compound & space group & case & method & result \\
\hline
NbSnS$_{2}$Se$_{2}$ & Cm & 2D sheet, 2L & PBE+D3(BJ) & density of states within about 0.2 eV of the Fermi energy 0.427 states/eV per atom \\
Ti$_{2}$CN & P4/mmm & - & DFT (PBE) & density of states within about 0.2 eV of the Fermi energy 0.319 states/eV per atom; avg. Fermi velocity v$_{F}$ 5.923 10⁵ m/s \\
PtPdGe$_{2}$ & P2$_{1}$/m & (010) slab, slab thickness = 5.5 Å & DFT-LDA & density of states within about 0.2 eV of the Fermi energy 0.465 states/eV per atom \\
In & Im$\bar{3}$m & (111) slab, slab thickness = 10.7 Å & DFT (PBE) & density of states within about 0.2 eV of the Fermi energy 0.513 states/eV per atom \\
Nb & Im-3m & (110) surface, 7.0 Å film & DFT-LDA & density of states within about 0.2 eV of the Fermi energy 1.391 states/eV per atom \\
Sc$_{2}$In & P6$_{3}$/mmc & - & DFT (PBEsol) & density of states within about 0.2 eV of the Fermi energy 1.358 states/eV per atom \\
1T-TaS$_{2}$ & - & - & DFT-LDA & density of states within about 0.2 eV of the Fermi energy 0.525 states/eV per atom; avg. Fermi velocity v$_{F}$ 5.111 10⁵ m/s \\
MoSi$_{3}$C$_{4}$ & P3m1 & - & DFT (PBE) & density of states within about 0.2 eV of the Fermi energy 0.174 states/eV per atom; G$_{Hill}$ 140.1 GPa; modulus of elasticity (Hill average) 345.0 GPa; elastic stiffness constant C$_{11}$ 429.3 GPa; elastic stiffness constant C$_{12}$ 126.8 GPa; elastic stiffness constant C$_{13}$ 81.14 GPa \\
NaAlSi & P4/nmm & - & PBE+D3(BJ) & density of states within about 0.2 eV of the Fermi energy 0.134 states/eV per atom \\
Ti & Fm-3m & - & r2SCAN meta-GGA & density of states within about 0.2 eV of the Fermi energy 1.493 states/eV per atom; avg. Fermi velocity v$_{F}$ 3.700 10⁵ m/s \\
AgAl & R$\bar{3}$m & (11$\bar{2}$0) slab, slab thickness = 8.9 Å & PW91 & density of states within about 0.2 eV of the Fermi energy 0.415 states/eV per atom \\
NiPt & R$\bar{3}$m & (11$\bar{2}$0) slab, slab thickness = 5.4 Å & DFT (PBEsol) & density of states within about 0.2 eV of the Fermi energy 1.828 states/eV per atom; spin polarisation of the electronic states near the Fermi level -68.31 %; highest spin moment of any atom 0.904 μB \\